DFT results

r2SCAN gives LiNiZn in #65 a volume of 12 Å³/atom.
r2SCAN+D4 predicts that (NO2)BrF6 in R-3 has a volume of 13 Å³/atom.